Calculated properties

| Formula | Space group | System | Method | Lowest optical phonon at the zone centre (negative if imaginary) [cm⁻¹] | Mean electronic relative permittivity | Long-wavelength refractive index (mean over directions) |
|---|---|---|---|---|---|---|
| wurtzite MgTe | P63mc | +3% biaxial strain in the (10-10) plane | PBE | 41.12 | 5.514 | 2.348 |